DFT results

We ran r²SCAN on Mg₁₅ZnO₁₆ (P4/mmm) and found that its band gap pressure coefficient is 49.1 meV/GPa, its calculated band-gap deformation potential dE_g/d ln V is -8.27 eV and its K is 168 GPa.